Computed values

Crystal, Space group, Case, Functional, Remark, Result
intermetallic TiRu, "P4/nmm, #129", -, r²SCAN+rVV10, -, density of states within about 0.2 eV of the Fermi level 0.726 states/eV per atom; mean Fermi velocity 3.551 10⁵ m/s
intermetallic Ru2CuAl6, "C2/m, #12", -, GGA-PBEsol, -, density of states within about 0.2 eV of the Fermi level 0.212 states/eV per atom
BaSi (barium monosilicide), "Cmcm, #63", -, GGA-PBE, -, density of states within about 0.2 eV of the Fermi level 0.309 states/eV per atom
CdO (cadmium oxide), "Fm-3m, #225", under 4 GPa pressure, PBE+SOC, -, density of states within about 0.2 eV of the Fermi level 0.036 states/eV per atom
Ag3AuCu2Sn2, Amm2, at 5 GPa, GGA-PBEsol, -, density of states within about 0.2 eV of the Fermi level 0.261 states/eV per atom
Mn6ZnSnC2, P4/mmm, "+3.6% uniaxial strain along [100], other dimensions held", GGA-PBEsol, -, "density of states within about 0.2 eV of the Fermi level 0.925 states/eV per atom; spin polarisation near the Fermi level -32.16 %; largest spin moment on one atom 1.842 μB; uniaxial stress, positive in tension 12.43 GPa"
HfVCN, "R3m, #160", -, r²SCAN, -, density of states within about 0.2 eV of the Fermi level 0.439 states/eV per atom; mean Fermi velocity 4.087 10⁵ m/s
rhombohedral Sb, R-3m, +2% biaxial strain in the (0001) plane, GGA-PBEsol, doubtful, density of states within about 0.2 eV of the Fermi level 0.087 states/eV per atom
MoReSe4, P-6m2, -, r²SCAN, -, density of states within about 0.2 eV of the Fermi level 0.601 states/eV per atom
CoNiB2 (cobalt nickel boride), "Pmn21, #31", -, GGA-PBEsol, -, density of states within about 0.2 eV of the Fermi level 0.454 states/eV per atom
intermetallic AuCuSn2, "P-3m1, #164", "[0001] axis strained by +3%, remaining dimensions unchanged", DFT-LDA, -, "density of states within about 0.2 eV of the Fermi level 0.327 states/eV per atom; mean Fermi velocity 11.21 10⁵ m/s; uniaxial stress, positive in tension 4.907 GPa"
Ge3Si2C3, "Pm, #6", +2.4% isotropic strain within the (100) plane, GGA-PBEsol, -, "density of states within about 0.2 eV of the Fermi level 0.046 states/eV per atom; mean in-plane stress, positive in tension 5.486 GPa"
intermetallic LiMgPdHg, "F-43m, #216", -, LDA (VWN), -, density of states within about 0.2 eV of the Fermi level 0.360 states/eV per atom; mean Fermi velocity 9.286 10⁵ m/s
Li2ScTaS4 (lithium scandium tantalum sulfide), "P2/m, #10", -, GGA-PBE, -, density of states within about 0.2 eV of the Fermi level 0.361 states/eV per atom
HfTiGeSi3, C2, +1.5% shear strain between [001] and [010], DFT-LDA, -, density of states within about 0.2 eV of the Fermi level 0.339 states/eV per atom; energy relative to the unstrained cell 0.806 meV/atom; shear stress 1.161 GPa
TiSn2S3Se3, P3m1, -2.4% biaxial strain in the (0001) plane, r²SCAN+D3(BJ), -, "density of states within about 0.2 eV of the Fermi level 0.076 states/eV per atom; energy relative to the unstrained cell 13.56 meV/atom; mean in-plane stress, positive in tension -3.967 GPa"
Ge2Al2Te5, "P-3m1, #164", -, rVV10, doubtful, density of states within about 0.2 eV of the Fermi level 0.124 states/eV per atom
MnPdTe2 (manganese palladium telluride), "P-3m1, #164", "ε_[0001] = -1%, uniaxial", GGA-PBEsol, -, "density of states within about 0.2 eV of the Fermi level 0.538 states/eV per atom; spin polarisation near the Fermi level 10.38 %; largest spin moment on one atom 3.497 μB; energy relative to the unstrained cell 0.419 meV/atom; uniaxial stress, positive in tension -0.647 GPa"
fcc chromium, -, -, GGA-PBE, -, density of states within about 0.2 eV of the Fermi level 1.846 states/eV per atom; mean Fermi velocity 3.144 10⁵ m/s
CsCl-type AgCd, -, -, r²SCAN, -, density of states within about 0.2 eV of the Fermi level 0.241 states/eV per atom; mean Fermi velocity 16.16 10⁵ m/s
intermetallic WMo, "Imma, #74", "ε_[010] = +2.4%, uniaxial", GGA-PBEsol, -, "density of states within about 0.2 eV of the Fermi level 0.540 states/eV per atom; energy relative to the unstrained cell 9.939 meV/atom; uniaxial stress, positive in tension 8.420 GPa"
Zr4CN3, "R-3m, #166", -, revPBE, -, density of states within about 0.2 eV of the Fermi level 0.297 states/eV per atom
CaMn2PAs, P3m1, at 8 GPa, GGA-PBE, doubtful, density of states within about 0.2 eV of the Fermi level 0.519 states/eV per atom
intermetallic Ni3Cu3Sn2, "Amm2, #38", -, GGA-PBE, -, density of states within about 0.2 eV of the Fermi level 0.527 states/eV per atom